First-principles data

Calculations on Cs1 Ni4 Sb2 Ta3 in P4/nmm, no. 129 with r2SCAN+rVV10 yield a non-dispersion part of the exfoliation energy of 17.2 meV/Å².